First-principles data

* Y3NiRh2 [P-3m1]: DFT (r2SCAN) magnetic moment per atom 0.00 μB per atom
* intermetallic YNbRu4Sn2 [#123]: DFT (r2SCAN) E_form -0.45 eV per atom